Calculated properties

With PBE-D3, we obtain for CH4 on Na in LiF(001) at +2% strain an adsorbate–site distance of 3.00 Å and a vacuum level shift of -0.19 eV.
Calculations on fourfold vacancy beside Sn in HfO2 at Δμ(O) = −3.9 eV with VASP (PBEsol, Makov-Payne) yield an adiabatic detrapping energy of the first captured electron of 2.02 eV, an E_opt of the first trapped electron of 3.41 eV and a U (correlation energy) of -0.494 eV.
Calculations on the ThNF (0001) surface in R-3m with DFT-r2SCAN yield an E_vac − E_VBM (slab's XC functional) of 4.32 eV and an E_vac − E_CBM with the slab's XC functional of 1.75 eV.
With DFT-r2SCAN, we obtain for Ra2FeNbO6 in I4/mmm a volume per atom of 14 Å³ per atom.
With r²SCAN+rVV10, we obtain for WSiO5 in Cc a volumetric mass density of 5.62 g/cc, an E_compound − E_competing phases of 43 meV per atom and a crystal binding energy relative to isolated atoms of 6.52 eV per atom.
With DFT-HSE06, we obtain for InAl3N4 in Pm a calculated direct gap Eg^dir of 3.36 eV.
Calculations on CsLiRu2As2 in P4mm with r²SCAN+rVV10 yield a volumetric mass density of 5.76 g/cc, a crystal binding energy relative to isolated atoms of 4.12 eV per atom and an electronic DOS g(EF) of 0.328 per eV per atom.
Calculations on BaAuBi in P4/nmm with r²SCAN+rVV10 yield a ΔHf of -0.8 eV per atom.